First-principles data

compound & space group & case & method & remark & result \\
\hline
chalcopyrite-type CuPN2 & - & electron carriers & PBEsol on HSE06 bands + SOC & - & m*_cond ∥ a at T = 300 K 0.35 m_0; inertial (conductivity) effective mass parallel to c at 300 K 0.51 m_0 \\
F6 Rh1 Sc1 & R-3 & electron carriers & PBEsol on HSE06 bands & The power factor isn't converged with the carriers' mesh of wavevectors; At their thermal speed the carriers would travel less than 0.5 nm between collisions, so transport in bands, which the calculation assumes, doesn't hold & m*_cond ∥ a at T = 300 K 1.9 m_0; inertial (conductivity) effective mass parallel to c at 300 K 1.6 m_0 \\
chalcopyrite cadmium silicon arsenide & - & electron carriers & PBEsol on HSE06 bands & - & m*_cond ∥ a at T = 300 K 0.098 m_0; inertial (conductivity) effective mass parallel to c at 300 K 0.082 m_0 \\
rhombohedral tungsten disulfide & - & positive charge carriers (holes) & PBEsol on HSE06 bands & The mobility isn't shown to be converged with the carriers' mesh of wavevectors & m*_cond ∥ a at T = 300 K 0.61 m_0; inertial (conductivity) effective mass parallel to c at 300 K 0.71 m_0 \\
2H-tungsten ditelluride & P63/mmc & positive charge carriers (holes) & PBEsol on HSE06 bands + SOC & - & m*_cond ∥ a at T = 300 K 0.32 m_0; inertial (conductivity) effective mass parallel to c at 300 K 3.1 m_0 \\
wurtzite magnesium selenide & - & electron carriers & PBEsol on HSE06 bands & - & m*_cond ∥ a at T = 300 K 0.22 m_0; inertial (conductivity) effective mass parallel to c at 300 K 0.21 m_0 \\
2H beta-gallium selenide & - & positive charge carriers (holes) & PBEsol on HSE06 bands + SOC & - & m*_cond ∥ a at T = 300 K 1.5 m_0; inertial (conductivity) effective mass parallel to c at 300 K 0.17 m_0 \\
PbS & Pnma & electrons & PBEsol on HSE06 bands + SOC & - & m*_cond ∥ a at T = 300 K 0.40 m_0; conductivity effective mass along b at 300 K 0.29 m_0; inertial (conductivity) effective mass parallel to c at 300 K 0.31 m_0 \\
chalcopyrite silver aluminum selenide & - & positive charge carriers (holes) & PBEsol on HSE06 bands + SOC & Along at least one direction, the mobility isn't converged & m*_cond ∥ a at T = 300 K 1.0 m_0; inertial (conductivity) effective mass parallel to c at 300 K 0.74 m_0 \\